Computed values

Ni2P in P-62m, r2SCAN structure / DFT (r2SCAN) / specific Sharvin conductance, (0001) plane 0.616 ×10¹⁵ S/m² / specific Sharvin conductance, (101̄0) plane 0.624 ×10¹⁵ S/m² / specific Sharvin conductance, (112̄0) plane 0.640 ×10¹⁵ S/m² / specific Sharvin conductance, (101̄1) plane 0.607 ×10¹⁵ S/m²
amorphous InGaZnO4 (cooled at 270 K/ps), Zn atom (bonded to 3 O and 1 H; to 4 O without the defect; 1.76 Å from the defect) at an O vacancy holding one H (charge -1; as H on metal; the missing O was bonded to 1 In, 1 Ga and 2 Zn; nearest metals Ga at 1.9 Å, Zn at 2.1 Å, In at 2.3 Å, Ga at 2.4 Å and Zn at 2.5 Å) / DFT (r2SCAN) (remark: such values missed their lab check; a learned potential made the glass; metals trap two of the electrons, and in HSE06 such forms are almost never as stable as charge +1) / C_Q(⁶⁷Zn) -15.9 MHz / quadrupolar asymmetry 0.25
Cl substituting for Si at the coincidence interface of B20 CoSi(001) with Ta-terminated WC-type TaN(0001), most compressed Si site, solute density 1/1.54 nm⁻², coincidence cell 8:21, twist 0°, ε(TaN) = -0.5%, -1.5% / DFT (r2SCAN) (remark: not checked against measurements; an idealized interface, with no sites tried inside the TaN; the host has moments that may be an artifact; the interface was relaxed in a higher electronic state) / solute segregation energy, referenced to a substitutional site in bulk CoSi (negative values favour segregation) -0.52 eV
benzaldehyde adsorbed on β-Si3N4(0001) with 6.0 F and 6.0 NH per nm², coverage 0.67 per nm², intact / HSE06-D3//r2SCAN+rVV10 (remark: not checked against measurements) / energy of adsorption, negative when adsorption is favorable -0.61 eV
zinc-blende Si₀.₅Ge₀.₅ in F4̄3m, Y-on-Si substitution (Y_Si), ordered-alloy cell, N↑ − N↓ equivalent to 0 μB with defect charge +1 and 1 μB with defect charge 0 / hybrid DFT (HSE06) / mass-weighted displacement ΔQ between charge states +1 and 0 10.17 amu^½ Å / largest single-atom relaxation between charge states +1 and 0 0.73 angstrom
Cu2O in Pn-3m, interstitial Ni / G₀W₀@r2SCAN + r2SCAN relaxation energies (remark: a lower state may be missing; spin-orbit coupling matters here, and is left out; less sure for a partly filled d or f shell; not converged with the cell's size; not checked against measurements) / (+/0) CTL above the VBM 0.57 eV
reaction Ru(tmm)(CO)3* + O* → Ru(tmm)(CO)2* + CO2* on Ru(0001) precovered with 5.0 O per nm², 1.59 nm² cell, tmm: trimethylenemethane / rev-vdW-DF2 / Ru-C separation at the saddle point for the dissociating bond 2.62 angstrom / C-O separation at the saddle point for the nascent bond 1.75 angstrom / ν_imag of the transition state (magnitude, slab frozen) 414 cm^-1 / Q_ads^TS (Bader, net) -1.16 e / ΔZPE‡ (forward) -0.01 eV
Lu-doped layered hexagonal Al₀.₆₇Sc₀.₃₃N (2.08% of cation sites, layers held flat), no applied stress, one SQS realization with cell contents Al₃₁Sc₁₆LuN₄₈ / DFT (LDA) (remark: not checked against measurements) / lattice parameter a 3.421 angstrom / c 4.238 angstrom